Calculations on rutile VO2 in P42/mnm with PBE yield a density of 4.619 g/cm³, a mean distance to the nearest neighbour of 1.922 Å, a lattice constant a of 4.584 Å, a lattice constant c of 2.838 Å and a shortest distance from V to another atom of 1.922 Å. When it is measured, the density is 4.65 g/cm³ (C4 (rutile type)) and a = 4.54 Å (rutile, X-ray diffraction).
Calculations on ordered SnSe₀.₅Te₀.₅ in Pmc2₁, #26 with PBEsol yield a density of 6.540 g/cm³, a mean distance to the nearest neighbour of 2.839 Å, a lattice constant a of 4.289 Å, a lattice constant b of 6.324 Å, a lattice constant c of 8.313 Å and a mean distance from the Sn site to its 6 nearest neighbours of 3.135 Å.